DFT results

Q: What does HISS give for oxygen interstitial (O_i) in amorphous Ga-Zn oxide with Ga:Zn = 2:1 (at a site where it rests at charge 0 as a peroxide ion, with O bonded to Zn at 1.94 Å, Ga at 2.20 Å, and O bonded to Ga at 1.90 Å, Zn at 2.00 Å, Fermi level at the conduction band minimum, against ½O2) (remark: a learned potential made the glass; not checked against measurements, and a related check on crystals missed; one site in one model)?
A: The defect formation energy, q = 0 is 1.03 eV and the defect formation energy, q = -2 is -2.19 eV.

Q: What does rev-vdW-DF2 give for Ta(CH3C(CH2)(CH3)N) adsorbate on Al3Ta(110) with Al termination (remark: this method missed its lab check)?
A: The formation energy ΔEf with respect to solid tantalum and gaseous CH4, NH3 and H2 is 3.54 eV.

Q: What does RPBE//rev-vdW-DF2 give for CH3CH(CH3)NCH adspecies on the Si termination of CoSi2(111) (remark: the same calculation in rev-vdW-DF2 missed its lab check)?
A: The E_f [CH4(g)/NH3(g)/H2(g) reference] is 4.35 eV.

Task: estimate the HSE06 (relaxed in HSE06) result for F occupying the oxygen site in underdense a-InGaZnO4 (ρ = 5.53 g cm⁻³) (O site originally coordinated by two Ga (1.81, 1.90 Å) and one In (2.14 Å), Fermi level at the CBM, referenced to ½F2 and ½O2) (remark: a learned potential made the glass; not checked against measurements; one site in one model; includes a lasting rearrangement of the glass).
Answer: defect formation energy, q = -1 0.45 eV

Task: estimate the r2SCAN meta-GGA result for a single H2O inserted into amorphous In-Ga-Zn oxide (1:3:2 cation ratio) as an intact molecule or an OH pair (mean over sites beside voids, Fermi level at the conduction band minimum, against water vapour) (remark: a learned potential made the glass; not checked against measurements, and a related check on crystals missed; without dispersion).
Answer: formation energy (charge 0, as two hydroxyls) -1.14 eV and formation energy (charge 0, as a whole molecule) -0.62 eV

Task: estimate the DD-PBE0 result for one added water molecule (whole or as two hydroxyls) in amorphous In-Ga-Zn oxide (In:Ga:Zn = 3:1:2) (at a site beside a void where it rests at charge 0 as two hydroxyls, with O bonded to Zn at 2.06 Å, In at 2.14 Å, and O bonded to Ga at 1.96 Å, In at 2.34 Å, Fermi level at the conduction band minimum, against water vapour) (remark: a learned potential made the glass; not checked against measurements, and a related check on crystals missed; without dispersion; one site in one model).
Answer: defect formation energy, q = 0 -0.74 eV

Task: estimate the DD-PBE0 result for N on O's site in amorphous In-Ga-Zn oxide (In:Ga:Zn = 10:1:1) (at an O site originally bonded to Ga at 1.86 Å, In at 2.18 Å, In at 2.24 Å, In at 2.28 Å, Fermi level at the conduction band minimum, against ½N2 and ½O2) (remark: a learned potential made the glass; not checked against measurements, and a related check on crystals missed; one site in one model).
Answer: defect formation energy, q = +1 5.81 eV and defect formation energy, q = -1 3.45 eV

Task: estimate the optB88-vdW//rev-vdW-DF2 result for Ni(cyclo[CCHCHCHCH])(CH2CHCH2) adsorbed on Si-terminated NiSi2(111) (remark: the same calculation in rev-vdW-DF2 missed its lab check).
Answer: energy of formation from Ni(s), CH4(g) and H2(g) 7.65 eV